Formula  Symmetry  Functional  Result
Cr3Mo2B4  P21/c, #14  DFT (r2SCAN)  energy of formation -0.41 eV/atom
Na2PdO3  C2/m  DFT (r2SCAN)  mean electron mass 1.70 m_e
MnGa2PoO8  Cmmm  r2SCAN shifted to the HSE06 gap  computed onset above band gap 0.43 eV; onset of direct absorption at 10 per μm 2.67 eV; direct absorption at 589 nm 6.5 per μm; efficiency of an ideal solar cell 0.5 μm thick by direct absorption 21.3 %
CuTh2Si3  P-6m2, #187  DFT (r2SCAN)  wavelength (dip in reflectance) 500 nm; reflectance (dip in reflectance) 53 %
La3SbAs2  Immm  r2SCAN+rVV10  mean Bader basin volume (La) 23.5 Å³; mean Bader basin volume (Sb) 42.6 Å³; mean Bader basin volume (As) 37.0 Å³
AgC3O4N  Pbca, #61  DFT (r2SCAN)  mean Bader charge (Ag) 0.82 e; mean Bader charge (C) 0.77 e; mean Bader charge (O) -0.84 e; mean Bader charge (N) 0.25 e
Y4PtGa3  Pmm2  DFT (r2SCAN)  shear modulus 32.0 GPa; Young's modulus 84.5 GPa; Poisson ratio 0.32; density 6.73 g/cm³; hydrostatic bulk modulus 78.1 GPa; universal anisotropy index 2.0
NbTi5Sb2  P-4m2, #115  DFT (r2SCAN)  colour CIELAB (L*) 80; colour CIELAB (a*) 0.00; colour CIELAB (b*) 6; colour CIELAB (C*) 6
TiMn5O12  C2/m, #12  r2SCAN+U+rVV10  energy of formation -1.99 eV/atom
C12H13CuNO3  P-1, #2  r2SCAN+rVV10  mean Bader basin volume (N) 13.6 Å³; mean Bader basin volume (H) 6.6 Å³; mean Bader basin volume (Cu) 10.6 Å³; mean Bader basin volume (C) 10.3 Å³; mean Bader basin volume (O) 14.4 Å³
Na5AuO2Se  P4/mmm  DFT (r2SCAN)  hole mass (in the ab plane) 3.1 m_e; hole mass (along c) 1.3 m_e
Tl4CsBr5  Immm, #71  r2SCAN+rVV10  electrons per atom (filled shells, Cs 5p) 6.0; band centre from the valence band top (filled shells, Cs 5p) -7.37 eV; electrons per atom (filled shells, Tl 6s) 2.0; band centre from the valence band top (filled shells, Tl 6s) -3.79 eV; electrons per atom (filled shells, Tl 6p) 0.8; electrons per atom (filled shells, Br 4p) 5.4